DFT results

crystal  space group  functional  superconducting temperature by isotropic Eliashberg theory in r2SCAN, with any correction for spin-orbit coupling [K]
Zr2B3 (zirconium boride)  Cmcm, no. 63  isotropic Eliashberg theory in r2SCAN  0.0